r2SCAN predicts that an O vacancy near the interface of monoclinic HfO2(001) on amorphous SiO2 (4.8 Å into the amorphous SiO2 from interface 1, at a site bonded to 2 Si) (remark: one site in one model; the same calculation in HSE06 missed its lab check) has a (+2/0) charge transition level above the VBM of monoclinic HfO2 of 0.73 eV.